## Ga2InAu2 (No. 194), cadmium replacing indium, on 1 of 6 sublattice sites
MACE-MPA-0 (machine-learned potential) results
substitution energy: 0.12 eV

## Si2N2O (Cmc21), S substituting for N, 1 in 16
PBE results
substitution energy: 4.86 eV

## ordered Ge0.25Si0.75 (No. 26), indium replacing germanium, on 1 of 8 sublattice sites
PET-OMat-S (machine-learned potential) results
substitution energy: 1.05 eV

## inverse spinel magnesium ferrite (No. 74), zinc replacing magnesium, on 1 of 4 sublattice sites
PBEsol results
substitution energy: 2.44 eV

## ordered Si0.5Ge0.5 (No. 51), aluminum replacing silicon, on 1 of 16 sublattice sites
rev-vdW-DF2 results
remark: doubtful: it includes the strain energy of another functional's geometry
substitution energy: 0.25 eV

## ordered Mg0.375Zn0.625O (No. 44), lanthanum replacing magnesium (site 2 of 3), on 1 of 6 sublattice sites
PBE results
substitution energy: -0.09 eV

## ordered In0.5Ga0.5As (No. 156), aluminum replacing gallium, 1-in-9 doping, with -1.5% equibiaxial strain parallel to (0001)
PET-MAD-S 1.6 (machine-learned potential) results
substitution energy: -0.35 eV

## WC-type NbN (P-6m2), C substituting for N, 1 in 18
PBE results
remark: doubtful: it includes the strain energy of another functional's geometry
substitution energy: 1.70 eV

## PtSnTe4 (No. 10), indium replacing tin, on 1 of 4 sublattice sites
PET-OMAD-S (machine-learned potential) results
remark: doubtful: it includes the strain energy of another functional's geometry
substitution energy: -0.07 eV

## Pb2Sn4Se3Te3 (P2/m), In substituting for Sn (site 2 of 2), 1 in 8
PET-OMAD-S (machine-learned potential) results
substitution energy: 0.05 eV

## RuTiGe (No. 129), silicon replacing germanium, on 1 of 8 sublattice sites
vdW-DF-cx results
remark: doubtful: it includes the strain energy of another functional's geometry
substitution energy: -0.22 eV

## IrZr2 (No. 140), silicon replacing iridium, on 1 of 8 sublattice sites
PET-OMAD-S (machine-learned potential) results
substitution energy: -0.23 eV